DFT results

Compound  System  Method  Remark  Result
bulk GaN (P63mc) in which silicon occupies 2.78% of the gallium positions (impurity density 1.2×10²¹ cm⁻³)  periodic dopants in charge state q = 0, undoped lattice parameters from r2SCAN, w/o SOC  TASK on r²SCAN geometries  not checked against measurements  ratio of doped to pristine band group velocity at the Fermi level, with supercell folding corrected for 0.99; spectral weight of the unfolded band at the Fermi surface 98 %; fraction of the band's weight on silicon at the Fermi surface 0.7 %; pre-doping band weight on the replaced atom at EF 1.0 %
gaseous ZrMe2⁻  doublet, anion of: dimethylzirconium  ωB97X-D3(BJ)  -  distance from central Zr to ligand C 2.242 Å; C–Zr–C angle 133 degrees
gas-phase dissociative ionization e⁻ + SiCl(NMe2)3 → Si(NMe2)3⁺ + Cl + 2 e⁻  -  r²SCAN-D4//ωB97X-D3(BJ)  not checked against measurements  0 K thermochemical threshold energy 9.96 eV
Cl at the Ir(111)/β-Si3N4(0001) coincidence interface  substituting for Ir 0.4 Å from the interface plane, one solute atom per 1.60 nm², matched at 25:3 surface cells, rotated by 30°, Si3N4 strained by 3.2% and 3.2%  r2SCAN  not checked against measurements; an idealized interface, with no sites tried inside the Si3N4  segregation energy ΔE_seg from a bulk Ir substitutional site (negative if bound) -3.38 eV
amorphous InGaZnO4 film surface with an areal OH density of 6.9/nm²  reaction [C4H9S]* + MoO2Cl2 → Cl* + [C4H9S]MoO2Cl at a full inhibitor layer of butanethiol (bound by BuSH + OH* → C4H9S* + H2O; 5.2 per nm²), lateral cell area 1.16 nm², under 10 Pa of gas  transition-state theory on r²SCAN+rVV10  not checked against measurements; from a constrained structure, not a true saddle; one patch of a glass that a learned potential made; the slab has a lower form; the top may be a constrained point on the way into the layer; with estimated vibrations  Arrhenius activation energy for reaction from the adsorbed state (400 °C) 0.33 eV; log10 of the prefactor of the reaction from the adsorbed state in s⁻¹ at 400 °C 12.2; log10 k_fwd (k_fwd in s⁻¹, adsorbed reactant) at 400 °C 9.7; log10 kr (reverse reaction, kr in s⁻¹) at 400 °C 8.0; log10 of the reaction probability at 400 °C -4.5
MnCl2(10-14) surface  reaction Mn* + 2 Cl* + 2 CH4(g) → Mn vacancy + Mn(CH3)2(g) + 2 HCl(g) at a top Mn atom (originally bonded to 5 Cl), surface area of 1.58 nm² per cell  r²SCAN+rVV10  this method missed its lab check on which materials etch  overall ΔE per removed atom 7.26 eV
wurtzite AlN with Sc on 16.7% of the cation sites  (0001) film at +2% biaxial strain, one quasi-random Al40Sc8N48 cell  r²SCAN+rVV10  -  calculated density 3.270 g cm⁻³; effective polar phonon frequency perpendicular to c 617 cm^-1; effective IR-active phonon frequency for E ∥ c 517 cm^-1
(21-31) twin boundary in hcp Ru with Mo solute  one segregated atom for every 0.93 nm² of boundary  PBEsol  the same calculation in r2SCAN missed its lab check  minimum segregation energy over all sites, relative to a substitutional site in bulk Ru (negative if bound) -0.33 eV